Simulation summary

gaseous BCl(PH3), name: chloro(phosphine)boron / ωB97M-V//ωB97X-D3(BJ) (remark: a ground state's spin is unsure) / B 2s contribution to the orbital from which the electron is removed in vertical ionisation 40 % / P 3p contribution to the orbital from which the electron is removed in vertical ionisation 21 % / B 2p contribution to the orbital from which the electron is removed in vertical ionisation 16 % / P 3s contribution to the orbital from which the electron is removed in vertical ionisation 7 % / Cl 3p contribution to the orbital from which the electron is removed in vertical ionisation 7 % / H 1s contribution to the orbital from which the electron is removed in vertical ionisation 5 %